| crystal | system | theory | remark | integrated s spin density within the atom's PAW sphere [electrons] | p component of the local spin magnetization in the PAW sphere [electrons] | d-orbital spin population in the atom's PAW sphere [electrons] |
|---|---|---|---|---|---|---|
| InGaZnO4 in the amorphous state | In atom (neighbours O at 2.11, 2.16, 2.16, 2.18 and 2.27 Å; nearest metal Zn at 3.05 Å; 2.26 Å from the defect) at an O vacancy (charge +1; the missing O was bonded to 3 In and 1 Ga; nearest metals In at 2.1 Å, In at 2.3 Å, Ga at 2.3 Å, In at 2.5 Å and Ga at 3.4 Å) | LAK on r²SCAN geometries | a learned potential made the glass; it may ionize in a larger cell; this form is never the stable one in HSE06 | 0.027 | 0.012 | 0.003 |